Within PBE0-D3(BJ)//ωB97X-D3(BJ), the gas-phase ion-pair formation e⁻ + IrCp(vtms)(CO) → IrCp(vtms)⁻ (rearranged) + CO⁺ + e⁻ (vtms: vinyltrimethylsilane) (remark: not checked against measurements) is found to have a 0 K thermochemical limit for the reaction of 15.53 eV.

Within RPBE//rev-vdW-DF2, SiHCl3 adsorbed on Si-terminated CoSi2(111) precovered with 2.7 Me-amd per nm² (1.49 nm² cell, Me-amd: N,N'-dimethylacetamidinate) (remark: the same calculation in rev-vdW-DF2 missed its lab check on clean surfaces; the layer has a lower arrangement that the search missed; the clean surface's cell may differ in width) is found to have a coverage-induced change in adsorption energy from the clean surface (positive if weaker) of 0.21 eV.

The reaction SnCl2(g) + H* → SnHCl2* (insertion in a surface bond) at a surface Sn atom next to Ge on H-passivated Ge(001)-(2×1) (2.56 nm² cell) was studied in r2SCAN+rVV10 (remark: not checked against measurements), where its Ea (relative to the adsorbed state) equals 1.22 eV, its saddle-point energy relative to the separated reactants equals 0.37 eV, its energy barrier of the reverse step equals 1.24 eV and its effective energy barrier (largest climb from any state to any later state on the path) equals 1.22 eV.

Within PBEsol, substitutional cerium on the gallium site in wurtzite GaN [No. 186] (charge +1) is found to have a Ce–N distance to the 3 nearest N neighbors of 2.16 Å, a spring constant along the Ce–N axis for each of the 3 nearest N atoms of 9.6 eV/Å², an interatomic distance r(Ce–N) to the 4th closest N atom of 2.21 Å and a Ce–N stretching force constant for the 4th nearest N atom of 8.0 eV/Å².

*HfF4 + *H → *HfF3 + *HF over Si-terminated HfSi(210) (cell axes b < c < a) was studied in RPBE//rev-vdW-DF2, where its ETS − EIS, with the reactants adsorbed separately as the initial state equals 1.70 eV.

Within HISS, near-interface O vacancy in SiO2/Si(001) (5.9 Å into the amorphous SiO2 from interface 1, total charge 0, reaction: Si-Si + HCl → Si-Cl + H-Si) (remark: one path at one site in one model; an end point may not be fully relaxed; may include a change elsewhere in the stack; not checked against measurements) is found to have a relative energy of the initial state (zero: separated neutral site and HCl gas molecule) of 0.52 eV, a transition-state energy relative to the isolated neutral site and gas-phase HCl of 2.64 eV and a formation energy of the final state from the neutral site and gas-phase HCl of 0.94 eV.

Within HSE06+D3(BJ)//r2SCAN+rVV10, Re6 cluster adsorbed on clean MgO(100) (unreacted with the surface) (remark: the same calculation in r2SCAN+rVV10 missed its lab check) is found to have an energy change on going from the flat-lying to the heaped or upright form of -2.26 eV.

the Ru_Ni substitution at the CSL Σ5 (310)[001] symmetric tilt boundary in CaF2-structured NiSi2 (one solute atom per 0.92 nm²) was studied in PBEsol (remark: not checked against measurements; the fracture surfaces are metastable; the cut leaves faces that lie above the crystal's plain ones), where its change in Griffith work of interfacial separation per solute atom (Rice-Wang, negative if embrittling), solute kept at the site where cleavage finds it equals 1.00 eV.